Simulation summary

tetragonal Mn<sub>7</sub>Sn (I4/mmm, tetragonal)
functional: r2SCAN meta-GGA
remark: not the ground state; doubtful
bulk modulus: 66 GPa

cubic C<sub>4</sub>H<sub>12</sub>Br<sub>4</sub>FeP (F-43m, cubic), under an applied pressure of 0.5 GPa
functional: HSE06+D3
theoretical band gap: 3.14 eV

hexagonal RbICl<sub>2</sub> (P6<sub>3</sub>/mmc, hexagonal)
functional: MACE-MPA-0 (machine-learned potential)
elastic constant C11: 13.09 GPa
elastic constant C12: 7.43 GPa
elastic constant C13: 8.03 GPa
elastic constant C33: 13.97 GPa
elastic constant C44: -1.15 GPa

trigonal W<sub>3</sub>Se<sub>2</sub>Te<sub>4</sub> (P3m1, trigonal), uniaxially strained by +1.6% along [1-100]
functional: r2SCAN+rVV10
mean transverse strain: -0.279 %

Cr2TaMoC4 (Cm)
functional: r2SCAN meta-GGA
density of states within about 0.4 eV of the Fermi level: 0.520 states/eV per atom
energy relative to the Pmm2 order with 44% unlike pairs: -9.471 meV/atom

tetragonal Ti<sub>4</sub>O<sub>5</sub> (I4/m, tetragonal), +2% (001) biaxial strain
functional: MS0
theoretical band gap: 0.00 eV

triclinic C<sub>10</sub>H<sub>6</sub>O<sub>2</sub> (P-1, triclinic)
functional: r2SCAN+D3(BJ)
volume: 9.7 Å³ per atom

hexagonal VNi<sub>6</sub>Ge<sub>6</sub> (P6/mmm, hexagonal)
functional: MACE-MPA-0 (machine-learned potential)
lowest optical phonon at the zone centre (negative if imaginary): -45.76 cm⁻¹

tetragonal Ti<sub>2</sub>NiCd<sub>5</sub> (I4/mmm, tetragonal)
functional: HISS
theoretical band gap: 0.00 eV

tetragonal MgSn<sub>3</sub>O<sub>4</sub> (P4mm, tetragonal)
functional: rev-vdW-DF2
formation energy: -1.69 eV per atom

monoclinic ordered W<sub>0.75</sub>Mo<sub>0.25</sub>SeTe (Cm, monoclinic), uniaxially strained by +1% along [100]
functional: MACE-MPA-0+D3(BJ) (machine-learned potential)
energy relative to the unstrained cell: 0.386 meV/atom
uniaxial stress, positive in tension: 0.533 GPa

monoclinic ordered Cs<sub>0.5</sub>Rb<sub>0.5</sub>IO<sub>3</sub> (Pm, monoclinic)
functional: r2SCAN meta-GGA
volume: 19.5 Å³ per atom

hexagonal MgHf<sub>5</sub> (P-62m, hexagonal), cell parameters taken from MgAg<sub>5</sub>
functional: GGA-PBEsol
density of states within about 0.2 eV of the Fermi level: 0.761 states/eV per atom

monoclinic SnTeS<sub>4</sub> (P2/m, monoclinic), [100]–[010] shear strain: +1.5%
functional: GLLB-SC
theoretical smallest direct gap: 1.767 eV

rhombohedral MgAl<sub>2</sub>GeO<sub>6</sub> (R3, rhombohedral)
functional: GGA-PBEsol
theoretical band gap: 4.36 eV

tetragonal ordered CaSe<sub>0.8</sub>Te<sub>0.2</sub> (I4/m, tetragonal)
functional: r2SCAN meta-GGA
formation energy: -2.22 eV per atom